Computed values

With r²SCAN+rVV10, we obtain for (diisopropylamino)silane adsorbed on a full inhibitor layer of (dimethylamino)trimethylsilane (bound by SiMe3(NMe2) → SiC5H14N* + ½ H2; 2.0 per nm²), less one molecule per cell, on clean (110) surface of tungsten (1.48 nm² supercell) a nearest-neighbor distance from the molecule's Si to surface W of 2.52 Å, a height of the precursor Si atom above the topmost heavy atom of the undisturbed layer of -2.9 Å and a net Bader charge of the adsorbed molecule of -0.81 e.